Relaxed structures from a DFT study of the gas-phase protolysis MoO2(acac)2 + HN(CH3)2 → MoO2(N(CH3)2)(acac) + Hacac; Hacac: acetylacetone (enol), acac: acetylacetonate

They can include metastable forms and fragments. Learned potentials proposed many of the starting structures.

A free molecule (7 C, 13 H, 1 Mo, 1 N and 4 O atoms, singlet), relaxed in ωB97X-D3(BJ):
26
pbc="F F F"
Mo -0.794 1.336 -0.342
C 1.094 -2.562 0.507
H 2.068 -2.953 0.83
H 0.315 -2.88 1.216
H 0.835 -2.985 -0.476
C 1.084 -1.061 0.41
O -0.044 -0.562 0.03
C 2.213 -0.315 0.714
H 3.121 -0.829 1.028
C 2.212 1.098 0.633
C 3.45 1.883 0.976
H 3.739 2.488 0.103
H 4.287 1.239 1.275
H 3.21 2.583 1.792
O 1.208 1.772 0.281
C -2.486 -0.357 -2.039
H -1.947 0.189 -2.827
H -2.051 -1.372 -1.952
H -3.543 -0.463 -2.342
N -2.396 0.367 -0.785
C -3.247 -0.16 0.264
H -3.252 0.526 1.123
H -2.898 -1.153 0.608
H -4.282 -0.272 -0.105
O -0.512 2.119 -1.802
O -1.385 2.326 0.88

The reactants' complex (12 C, 21 H, 1 Mo, 1 N and 6 O atoms, singlet), relaxed in ωB97X-D3(BJ):
41
pbc="F F F"
Mo -1.319 0.129 1.195
C 2.241 -3.181 -2.051
H 2.229 -2.846 -3.096
H 2.153 -4.279 -2.013
H 3.202 -2.915 -1.583
C 1.094 -2.54 -1.287
O 0.321 -1.792 -1.878
C 1.017 -2.9 0.13
H 1.789 -3.58 0.498
C 0.081 -2.501 1.034
C 0.105 -2.955 2.467
H 0.171 -2.078 3.129
H -0.84 -3.471 2.697
H 0.949 -3.629 2.667
O -0.95 -1.719 0.723
C -0.791 4.412 1.297
H -1.508 4.72 0.521
H -1.325 4.43 2.26
H 0.048 5.119 1.327
C -0.343 3.003 1.019
O -1.308 2.15 0.945
C 0.999 2.703 0.831
H 1.726 3.511 0.91
C 1.453 1.416 0.437
C 2.905 1.197 0.098
H 2.972 0.811 -0.931
H 3.304 0.417 0.765
H 3.508 2.109 0.193
O 0.698 0.418 0.319
O -2.971 0.058 1.442
O -0.603 0.189 2.715
C -2.92 -0.526 -1.492
H -2.983 -0.701 -2.58
H -2.976 -1.491 -0.972
H -3.768 0.094 -1.171
N -1.657 0.14 -1.137
H -0.899 -0.5 -1.397
C -1.485 1.397 -1.869
H -2.257 2.117 -1.559
H -1.561 1.237 -2.958
H -0.5 1.826 -1.643
